Computed values

We ran RPBE//rev-vdW-DF2 on the loss of one H atom from adsorbed Hf(NH3)Br2 to the Hf/N-terminated HfN(100) surface, leaving Hf(NH2)Br2* and H* (remark: the barrier may be too low, as DFT didn't follow the whole path) and found that its barrier height from the adsorbed reactant to the transition state is 0.68 eV.
When the reaction Ru(MeCp)2* → Ru(cyclo[C(CH2)CHCHCHCH])(MeCp)* + H* on Ru(0001) precovered with 7.5 NH per nm² (1.59 nm² cell) is calculated with RPBE//rev-vdW-DF2 (remark: the layer has a lower arrangement that the search missed; the reactant is unbound in this method, so this means little), the barrier height from the adsorbed reactant to the transition state is 2.06 eV.
When the H-transfer step from adsorbed CHCCH(O)CHCCH to the Rh(100) surface, CHCCH(O)CHCCH* → CHCCHCH(O)CC* + H* is calculated with optB88-vdW//rev-vdW-DF2 (remark: the same calculation in rev-vdW-DF2 missed its lab check), the barrier height from the adsorbed reactant to the transition state is 0.98 eV.
When the reaction CH2C* → CHC* + H* on Al-terminated D023-ZrAl3(110) is calculated with rev-vdW-DF2 (remark: this method missed its lab check), the barrier height from the adsorbed reactant to the transition state is 1.20 eV.
We ran optB88-vdW//rev-vdW-DF2 on H elimination from adsorbed cyclo[C(CHCH2)CHCHCHCH] to adsorbed cyclo[C(CHCH2)CCHCHCH] plus adsorbed H on the Al-terminated NiAl(100) surface (remark: the same calculation in rev-vdW-DF2 missed its lab check) and found that its barrier height from the adsorbed reactant to the transition state is 2.01 eV.
We ran optB88-vdW//rev-vdW-DF2 on the elementary step NH3* ⟶ NH2* + H* on an Ir(211) surface precovered with hexafluoroacetylacetonate at 1.6 nm⁻² (1.82 nm² cell, hfac: hexafluoroacetylacetonate) (remark: the same calculation in rev-vdW-DF2 missed its lab check on clean surfaces' barriers) and found that its barrier height from the adsorbed reactant to the transition state is 1.21 eV and its reverse Ea relative to isolated adsorbed products is 1.45 eV.
We ran RPBE//rev-vdW-DF2 on Co(CH2CHCH2)(CO)3* → Co(CH2CHCH)(CO)3* + H* on I-precovered, Si-terminated CoSi2(111) (6.1 I/nm²) (1.49 nm² cell) (remark: the barrier may be far too high, as the path may not begin at the reactant's lowest pose; the layer rearranges into a higher form than its reference, and a lower one may exist; the search may have missed a lower arrangement of the layer; the reactant is unbound in this method, so this means little) and found that its barrier height from the adsorbed reactant to the transition state is 2.83 eV.
When the reaction AlH(CH3)2* → Al(CH3)2* + H* on Al-terminated θ-CuAl2(001) precovered with 2.2 dmap per nm² (1.83 nm² cell, dmap: 1-dimethylamino-2-propoxide) is calculated with r2SCAN+rVV10//rev-vdW-DF2 (remark: the same calculation in rev-vdW-DF2 missed its lab check on clean surfaces' barriers; the layer rearranges into a higher form than its reference, and a lower one may exist; the surface itself rearranges), the barrier height from the adsorbed reactant to the transition state is 0.56 eV.
When the elementary step Al(CH3)2I* → Al(CH3)I* + CH3* over Al/Cu-terminated η2-CuAl(001) with lattice axes ordered b < c < a is calculated with r2SCAN+rVV10//rev-vdW-DF2 (remark: the same calculation in rev-vdW-DF2 missed its lab check), the barrier height from the adsorbed reactant to the transition state is 0.28 eV and the TS energy vs. gas-phase reactant is -1.62 eV.
When the reaction SiH3F* → SiH3* + F* on Ni/Si-terminated NiSi(010) (axes b < a < c) is calculated with RPBE//rev-vdW-DF2, the barrier height from the adsorbed reactant to the transition state is 0.75 eV and the TS energy vs. gas-phase reactant is 0.45 eV.
When the reaction chd* → cyclo[CH2CHCHCHCHCH]* + H* on Mo(110) precovered with 1.1 PhMe per nm² (1.75 nm² cell, chd: 1,3-cyclohexadiene) is calculated with RPBE//rev-vdW-DF2, the barrier height from the adsorbed reactant to the transition state is 0.12 eV.
When the Al–acac bond scission Al(acac)* → Al* + acac* on the Al/Ru-terminated (110) surface of RuAl (acac: acetylacetonate) is calculated with RPBE//rev-vdW-DF2 (remark: a much lower path may exist; DFT didn't follow the whole path), the barrier height from the adsorbed reactant to the transition state is 2.36 eV.